Simulation summary

LDA (VWN) predicts that Tl2O (space group R-3m) has a conduction-band effective mass of 0.13 m_0.
RPBE predicts that ReRu (space group R-3m) has a N(E) within ~0.2 eV of EF of 0.989 states/eV per atom and a mean Fermi velocity ⟨vF⟩ of 5.590 10⁵ m/s.
PBE+D3(BJ) gives a 2D slab of TiSn3Se8 (space group P2/m) (2L) a cleaving energy of 0.4 J m⁻².
PBE gives the (0001) surface of trigonal Te (space group P3121) (11.9 Å film) a geometric slab thickness excluding atomic radii of 9.513 angstrom.
r2SCAN+SOC predicts that a 2D slab of MoReS4 (space group Pm) (2L) has a N(E) within ~0.2 eV of EF of 0.458 states/eV per atom.
PBEsol gives C15 CsBi2 (remark: doubtful) a N(E) within ~0.4 eV of EF of 0.346 states/eV per atom.
rSCAN predicts that Sb(Ge) in SnGe2SiO8 (space group C2) (1 in every 4 substituted) has a total spin magnetic moment of the cell of 1 Bohr magnetons and a largest local magnetic moment (spin contribution) of 0.235 Bohr magnetons.
PBE0 gives V(Li)× in LiC (space group Immm) (32-atom supercell) a theoretical ε(lowest unoccupied) − ε(highest occupied) of 0.000 eV, a total spin magnetic moment of the cell of 1 Bohr magnetons and a largest local magnetic moment (spin contribution) of 0.104 Bohr magnetons.